Crystal	Symmetry	Case	Functional	Remark	Result
Cu11Ga3	Pm	Cd substituting for Ga (site 1 of 2), 1 in 6	LDA	doubtful: it includes the strain energy of another functional's geometry	energy of substitution 0.83 eV
trigonal CaCu2As2	No. 164	(11-20) face, 4.0 Å thick layer	r²SCAN	-	density of states within about 0.2 eV of the Fermi energy 0.582 states/eV per atom
MnCo3B2	Fmm2	-	r²SCAN	-	ΔH_f -0.28 eV/atom
rhombohedral CuNO3	No. 167	point defect Si(N), substituted fraction x = 1/8	HSE	-	computed largest energy gap near the Fermi level 0.532 eV; computed HOMO-LUMO energy gap ΔE_HL 0.000 eV; M_tot per cell 1 μB; largest atomic spin magnetic moment 0.192 μB